Computed values

When Ir self-diffusion along the coincidence interface of Ir(111) with Ti(0001) (near-coincidence match 16:13, rotated through 13.9°, Ti layer strained in plane by 2.7% and 2.7%) is calculated with PBEsol (remark: the same calculation in r2SCAN missed its lab check; an idealized interface; metastable, as the host can rebuild around the defect; the interface's composition is only metastable; a lower structure of the clean boundary exists), the formation energy of the Ir vacancy is 1.43 eV and the formation energy of the Ir self-interstitial is -0.33 eV.

When Ir self-diffusion along the Σ3 (112)[1-10] symmetric tilt grain boundary in fcc Ir is calculated with r2SCAN (remark: this method missed its lab check), the formation energy of the Ir vacancy is 1.42 eV and the formation energy of the Ir self-interstitial is 4.09 eV.

When Ir self-diffusion along the coincidence interface of Ir(111) with Si-terminated 3C-SiC(111) (matched at 4:3 surface cells, rotated by 30°, SiC strained by 1.9% and 1.9%) is calculated with RPBE (remark: the same calculation in r2SCAN missed its lab check; an idealized interface), the formation energy of the Ir vacancy is 1.20 eV and the formation energy of the Ir self-interstitial is 3.27 eV.